Formula & Case & Functional & Remark & Fraction of reflected electrons that keep their in-plane wavevector & Fraction of electrons reflected into another band \\
\hline
Si-terminated fluorite CoSi2(111) with one surface Si vacancy per cell & cleaved so that the top layer lies 0.77 Å above the next layer, (Co), surface cell of 147 Å² & DFT-r2SCAN & not checked against measurements & 0.61 & 0.48 \\
fcc Ir(100) under a thin melt-quenched TaN layer & layer of 44 atoms per nm², mean of 2 samples, 118 Å² surface cell & DFT-r2SCAN & not checked against measurements; a learned potential made the layer & 0.42 & 0.39 \\
fcc Cu(100) with one surface Cu vacancy per cell & 102 Å² surface cell & DFT-r2SCAN & not checked against measurements & 0.84 & 0.00 \\
single Ta atom adsorbed on the fcc Rh(111) surface in each periodic cell & surface cell area 100 Å² & DFT-r2SCAN & not checked against measurements & 0.58 & 0.41 \\
fluorite-structured NiSi2(111)-Si surface with 1 Cl adatom/cell & cleaved so that the top layer lies 0.78 Å above the next layer, (Ni), surface cell of 151 Å² & DFT-r2SCAN & not checked against measurements & 0.93 & 0.25 \\
thin melt-quenched SiO2 film on fcc Ir(110) & 38×10¹⁸ atoms/m² layer, arithmetic mean of 2 samples, lateral supercell area 125 Å² & DFT-r2SCAN & not checked against measurements; a learned potential made the layer & 0.43 & 0.42 \\
fcc Ir(110) with 8.0 O atoms per nm², deposited at random and annealed & mean of 2 samples, 125 Å² surface cell & DFT-r2SCAN & not checked against measurements & 0.57 & 0.35 \\
hcp Ru(11-20) under a thin melt-quenched TiN layer & layer of 45 atoms per nm², mean of 2 samples, 80 Å² surface cell & DFT-r2SCAN & not checked against measurements; a learned potential made the layer; so thin a layer can crystallize, which makes the result depend on the cell & 0.64 & 0.44 \\
aluminum adsorption system on bcc molybdenum (211) with one adsorbed atom per cell & surface cell area 146 Å² & DFT-r2SCAN & not checked against measurements & 0.66 & 0.29 \\
Al-terminated θ-CuAl2(110) under a thin melt-quenched Si3N4 layer & layer of 47 atoms per nm², mean of 2 samples, cut with its top layer 1.35 Å above the next (Al) layer, termination variant 1, 163 Å² surface cell & DFT-r2SCAN & not checked against measurements; a learned potential made the layer & 0.34 & 0.43 \\
MnP-type NiSi(010) with one adsorbed Ti atom per cell & 114 Å² surface cell & DFT-r2SCAN & not checked against measurements & 0.50 & 0.50 \\
Al-terminated θ-CuAl2(100) with 15.6 O atoms per nm², deposited at random and annealed & avg. of 2 samples in a 115 Å² surface cell, top layer to next (Al) layer 1.09 Å as cut & DFT-r2SCAN & not checked against measurements; the bare face reconstructs in this cell & 0.50 & 0.43 \\
Si-terminated C54 TiSi2(010) with one adsorbed C atom per cell & cut with its top layer 0.72 Å above the next (Ti) layer, 163 Å² surface cell, with a the shortest axis and c the longest & DFT-r2SCAN & not checked against measurements; the bare face reconstructs in this cell & 0.44 & 0.47 \\
Si-terminated MnP-type NiSi(001) under a thin melt-quenched TiN layer & adlayer density 45 atoms/nm², ensemble average of 2 samples, crystal truncated with its outer layer 0.59 Å above the (Ni) layer directly beneath, 2D cell area 103 Å² & DFT-r2SCAN & not checked against measurements; a learned potential made the layer; the bare face reconstructs in this cell; so thin a layer can crystallize, which makes the result depend on the cell & 0.46 & 0.41 \\
single C adatom per surface supercell on the Al-terminated (111) face of CsCl-structured NiAl & surface cell area 128 Å² & DFT-r2SCAN & not checked against measurements & 0.53 & 0.13 \\
single carbon adatom per cell on the (111) face of L12-phase Al3Zr & surface cell area 116 Å² & DFT-r2SCAN & not checked against measurements; a wider cell would probably scatter more & 0.66 & 0.21 \\
D513 Ni2Al3(11-20) with a flat, clean surface & 135 Å² surface cell & DFT-r2SCAN & not checked against measurements & 1 & 0.14 \\
hcp Ru(11-20) with one adsorbed Ta atom per cell & 80 Å² surface cell & DFT-r2SCAN & not checked against measurements & 0.59 & 0.52 \\
P-3m1 Pt2Al3(01-12) with one adsorbed C atom per cell & surface cell area 151 Å² & DFT-r2SCAN & not checked against measurements & 0.45 & 0.56 \\
fcc Al(111) under a graphene monolayer & 111 Å² surface cell & DFT-r2SCAN & not checked against measurements & 1 & 0.03 \\
fcc Al(100) roughened by 0.5 monolayer of its own atoms on random lattice sites & mean of 2 samples, 128 Å² surface cell & DFT-r2SCAN & not checked against measurements & 0.41 & 0.08 \\
Pd/Si-terminated Fe2P-type Pd2Si(0001) with one adsorbed Cl atom per cell & cut with its top layer 1.75 Å above the next (Pd/Si) layer, termination variant 1, 145 Å² surface cell & DFT-r2SCAN & not checked against measurements & 0.75 & 0.25 \\
CsCl-type IrAl(110) with one adsorbed N atom per cell & 101 Å² surface cell & DFT-r2SCAN & not checked against measurements; a wider cell would probably scatter more & 0.92 & 0.06 \\
CsCl-type IrAl(110) under a thin melt-quenched SiC layer & layer of 43 atoms per nm², mean of 2 samples, 101 Å² surface cell & DFT-r2SCAN & not checked against measurements; a learned potential made the layer; a wider cell would probably scatter more & 0.86 & 0.08 \\
Ti-capped fcc Rh(100) (thin cap, melt-quenched) & 26×10¹⁸ atoms/m² layer, arithmetic mean of 2 samples, lateral supercell area 116 Å² & DFT-r2SCAN & not checked against measurements; a learned potential made the layer; so thin a layer can crystallize, which makes the result depend on the cell; the samples are probably one ordered structure & 0.53 & 0.40 \\
Si-terminated fluorite NiSi2(111) under a thin melt-quenched Si3N4 layer & adlayer density 51 atoms/nm², ensemble average of 2 samples, crystal truncated with its outer layer 0.78 Å above the (Ni) layer directly beneath, 2D cell area 151 Å² & DFT-r2SCAN & not checked against measurements; a learned potential made the layer & 0.56 & 0.39 \\
hcp Ru(10-10) roughened by 0.5 monolayer of its own atoms on random lattice sites and then under a thin melt-quenched RuO2 layer & layer areal density 42 atoms nm⁻², mean over 2 realizations, cleaved with the outermost plane 0.78 Å above the second, in-plane cell area 92 Å² & DFT-r2SCAN & not checked against measurements; a learned potential made the layer & 0.28 & 0.59 \\
RuSi(110) (CsCl structure) roughened with 0.5 ML of native adatoms randomly placed on lattice sites & mean over 2 configurations, 96 Å² surface unit cell & DFT-r2SCAN & not checked against measurements; a wider cell would probably scatter more & 0.74 & 0.27 \\
bcc W(110) under a thin melt-quenched SiO2 layer deposited with about 4 extra O atoms per nm² & 44×10¹⁸ atoms/m² layer, arithmetic mean of 2 samples, lateral supercell area 114 Å² & DFT-r2SCAN & not checked against measurements; a learned potential made the layer & 0.40 & 0.34 \\
Pmmn Cu3Al(100) with one adsorbed F atom per cell & 92 Å² surface cell, with the a axis shorter than b & DFT-r2SCAN & not checked against measurements & 0.83 & 0.22 \\
bcc W(110) with one adsorbed H atom per cell & 114 Å² surface cell & DFT-r2SCAN & not checked against measurements & 0.93 & 0.07 \\
D513 Cu2Al3(11-20) with 16.2 O atoms per nm², deposited at random and annealed & mean over 2 configurations, 142 Å² surface unit cell & DFT-r2SCAN & not checked against measurements; a wider cell would probably scatter more & 0.46 & 0.30 \\